reaction AlI3* → AlI2* + I* on Al-terminated θ-CuAl2(001) precovered with 3.8 (Cp) per nm², slab cell with a surface area of 1.83 nm² by RPBE//rev-vdW-DF2 (remark: the search may have missed a lower arrangement of the layer; no saddle, and the path may rise further) -> highest energy on the proposed pathway, relative to the vapour-phase reactant 2.05 eV